Calculated properties

harmonic transition-state theory on optB88-vdW//rev-vdW-DF2 predicts that dissociation of adsorbed cyclo[CH2CH2CH2CH2CH2CH] into cyclo[CH2CH2CH2CH2CHCH]* and H* on N/Ti-terminated TiN(100) (remark: the same calculation in rev-vdW-DF2 missed its lab check on barriers) has a log10 of the forward rate constant in s⁻¹ (200 °C) of 2.6, a log10 of the forward rate constant in s⁻¹ (300 °C) of 4.5, a log10 of the forward rate constant in s⁻¹ (400 °C) of 5.8 and a log10 of the backward rate constant in s⁻¹ (300 °C, per site at unit coverages) of 7.5.

harmonic transition-state theory on optB88-vdW//rev-vdW-DF2 gives *CH3C(C)CH2 → *CH3C(C)CH + *H on the Al/Ni-terminated NiAl(110) facet (remark: the same calculation in rev-vdW-DF2 missed its lab check on barriers) a log10 of the forward rate constant in s⁻¹ (200 °C) of 3.0, a log10 of the forward rate constant in s⁻¹ (300 °C) of 4.7, a log10 of the forward rate constant in s⁻¹ (400 °C) of 6.0 and a log10 of the backward rate constant in s⁻¹ (300 °C, per site at unit coverages) of 5.3.

harmonic transition-state theory on RPBE//rev-vdW-DF2 gives SiH3F* -> SiH2F* + H* on δ-Ni2Si(100) with Ni termination, in the b < a < c setting (remark: it probably has a faster way to split) a log10 of the forward rate constant in s⁻¹ (200 °C) of 11.4, a log10 of the forward rate constant in s⁻¹ (300 °C) of 11.7, a log10 of the forward rate constant in s⁻¹ (400 °C) of 12.0, a log10 of the backward rate constant in s⁻¹ (300 °C, per site at unit coverages) of 9.1 and a log10 of the reaction probability per collision from the gas (300 °C) of 0.0.

harmonic transition-state theory on rev-vdW-DF2 predicts that MoCl5* → MoCl4* + Cl* on Mo(321) (remark: this method missed its lab check on barriers; the saddle has no imaginary mode on a rigid slab; it probably has a faster way to split; the saddle is mainly another motion than the bond's breaking; further bonds break past the saddle) has a log10 of the forward rate constant in s⁻¹ (200 °C) of 12.3, a log10 of the forward rate constant in s⁻¹ (300 °C) of 12.3, a log10 of the forward rate constant in s⁻¹ (400 °C) of 12.3, a log10 of the backward rate constant in s⁻¹ (300 °C, per site at unit coverages) of 1.5 and a log10 of the reaction probability per collision from the gas (300 °C) of 0.0.

harmonic transition-state theory on optB88-vdW//rev-vdW-DF2 predicts that the reaction Ti(CH3CH(CH3)O)2* + H* → Ti(CH3CH(CH3)O)* + CH3CH(CH3)OH* on Al-terminated γ-TiAl(110) (remark: the same calculation in rev-vdW-DF2 missed its lab check on barriers; the saddle is only one stage's, and another may be higher; DFT didn't follow the whole path) has a log10 of the forward rate constant in s⁻¹ (200 °C, per site at unit coverages) of -13.3, a log10 of the forward rate constant in s⁻¹ (300 °C, per site at unit coverages) of -8.6, a log10 of the forward rate constant in s⁻¹ (400 °C, per site at unit coverages) of -5.2 and a log10 of the backward rate constant in s⁻¹ (300 °C, per site at unit coverages) of 10.0.

harmonic transition-state theory on RPBE//rev-vdW-DF2 predicts that bond scission in Mo(NH)F2* to give MoF2* and NH* on a β-Mo2N(001) slab terminated by Mo and N atoms has a log10 of the forward rate constant in s⁻¹ (200 °C) of -0.3, a log10 of the forward rate constant in s⁻¹ (300 °C) of 2.1, a log10 of the forward rate constant in s⁻¹ (400 °C) of 3.8 and a log10 of the backward rate constant in s⁻¹ (300 °C, per site at unit coverages) of 5.9.

harmonic transition-state theory on RPBE//rev-vdW-DF2 predicts that the reaction Ru(PhEt)* → Ru* + PhEt* on Ru(10-15) (PhEt: ethylbenzene) (remark: the barrier may be too low, as DFT didn't follow the whole path) has a log10 of the forward rate constant in s⁻¹ (200 °C) of 1.8, a log10 of the forward rate constant in s⁻¹ (300 °C) of 3.7, a log10 of the forward rate constant in s⁻¹ (400 °C) of 5.1 and a log10 of the backward rate constant in s⁻¹ (300 °C, per site at unit coverages) of 4.9.

harmonic transition-state theory on RPBE//rev-vdW-DF2 gives the reaction N(CH3)2* → CH3NCH2* + H* on Si-terminated tetragonal MoSi2(112) precovered with 1.6 N(CH3)2 per nm² (1.24 nm² cell) a log10 of the forward rate constant in s⁻¹ (200 °C) of 1.1, a log10 of the forward rate constant in s⁻¹ (300 °C) of 3.1, a log10 of the forward rate constant in s⁻¹ (400 °C) of 4.6 and a log10 of the backward rate constant in s⁻¹ (300 °C, per site at unit coverages) of 6.3.